Calculated properties

Within DFT-HSE06, tetragonal Au2Mg2Ca in P4/mmm is found to have a mean density of states in a window of roughly ±0.4 eV centred on EF of 0.388 states/eV per atom.

The (110) surface of tetragonal Ag3PdSc4 in P4/mmm (4.7 Å film) was studied in DFT-r2SCAN, where its ⟨dNN⟩ equals 2.731 angstrom, its film thickness measured between the outermost atomic centers equals 2.405 angstrom and its shortest interatomic distance equals 2.642 angstrom.

trigonal Ga2Fe2S5 in P-3m1 was studied in rVV10 (remark: not the ground state), where its atomic volume equals 19.3 Å^3/atom.

Within DFT-HSE06, vanadium on the Sn site in orthorhombic ordered Sr0.5Ca0.5SnO3 in Pmn2_1 (1 in 8) is found to have a calculated width of the largest electronic gap close to EF of 3.017 eV, a calculated electronic gap between occupied and empty levels of 3.017 eV, a net spin magnetic moment per cell of 1 μ_B and a max. atomic spin moment ms of 0.855 μ_B.

Within HISS+SOC, orthorhombic Al2GaP3 in Cmc2_1 is found to have a calculated lowest direct bandgap of 2.926 eV.

Zr3Co2PdAl3 in P31m was studied in DFT-PBEsol, where its mean density of states in a window of roughly ±0.4 eV centred on EF equals 0.589 states/eV per atom.

Within PET-OMat-S (machine-learned potential), Gd3Pd3Cd2Sn in Amm2 is found to have an atomic volume of 22.7 Å^3/atom.

Within r2SCAN+rVV10, C substituting for O (next to 4 Ca) in Ca2Ta2O7 in Fd-3m (1 in 28) (remark: doubtful: it includes the strain energy of another functional's geometry) is found to have a substitutional energy of 9.29 eV.